Simulation summary

Q: What does PBEsol give for tetragonal Ag1 Al1 Cd2 O4 (I-42m, #121)?
A: The enthalpy of formation is -1.43 eV atom⁻¹.

Q: What does HISS give for the (1 1 0) facet of cubic Ag1 Ga1 Mg1 Pt1 (F-43m, #216) (4.5 Å film) (remark: doubtful)?
A: The density of electronic states g(E) within roughly 0.2 eV on either side of the Fermi level is 0.379 states/eV per atom.

Task: estimate the optB88-vdW result for tetragonal C2 N2 Nb3 Ti1 (I4/mmm, #139).
Answer: density of electronic states g(E) within roughly 0.2 eV on either side of the Fermi level 0.411 states/eV per atom

Task: estimate the r²SCAN result for trigonal Al3 Mn4 Ti2 (P-3m1, #164) (remark: doubtful).
Answer: density of electronic states g(E) within roughly 0.4 eV on either side of the Fermi level 0.460 states/eV per atom, spin polarization near the Fermi level -60.37 % and maximum spin magnetic moment on a single atom 2.304 μ_B

Q: What does HSE06 give for a free-standing 2D crystal of hexagonal Al1 B2 N3 (P6_3/mcm, #193) (1 layer)?
A: The computed minimum direct band gap is 4.887 eV.

Q: What does HSE06 give for Rh substituting for In in chalcopyrite CuInS2 (I-42d) (1 in 8)?
A: The computed largest gap near E_F is 0.302 eV and the computed HOMO-LUMO energy gap ΔE_HL is 0.000 eV.
In experiments on undoped CuInS2 (chalcopyrite, I-42d), the band gap is 1.55 eV.

Q: What does r2SCAN+D3(BJ) give for a Sb dopant on a Se site (site 1 of 2) in orthorhombic ordered CdS0.25Se0.75 (Pmn2_1, #31) (1 in 12) (remark: doubtful: it includes the strain energy of another functional's geometry)?
A: The substitution energy is 2.54 eV.

Task: estimate the LDA result for a neutral vacant C site in rhombohedral C1 Sn1 Y2 (R-3m, #166) (28-atom cell).
Answer: density of electronic states g(E) within roughly 0.4 eV on either side of the Fermi level 0.420 states/eV per atom

Task: estimate the HSE06 result for a (001) thin film of Au2 Ni1 (about 13 Å thick, with Pd for the outermost Au) (remark: doubtful).
Answer: vacuum work function 4.67 eV

Q: What does SevenNet-l3i5 (machine-learned potential) give for monoclinic Br1 Cs1 Fe1 I2 (C2/m, #12) (remark: doubtful: it relaxed to a cell whose proportions differ from the given one's by over 8%)?
A: The maximum phonon frequency at Γ (simulation cell) is 245.8 cm^-1.

Q: What does HSE12s give for a neutral Mn-on-Mg antisite in MgMnPd6 (I4mm) (32-atom cell)?
A: The maximum spin magnetic moment on a single atom is 4.604 μ_B.

Task: estimate the AK13 result for a neutral vacant As site in monoclinic ordered Ga0.25Al0.75P0.75As0.25 (Pm, #6) (32-atom cell) (remark: doubtful).
Answer: net magnetic moment of the simulation cell (spin only) 0.994 μ_B